TiNb2N3 in P-6m2
functional: r2SCAN+D3(BJ)-ATM+SOC
D(E) averaged from about 0.4 eV below to about 0.4 eV above EF: 0.417 states/eV per atom

CsNpCuS3 in Cmcm
functional: HISS
maximum site-projected spin moment: 2.897 μB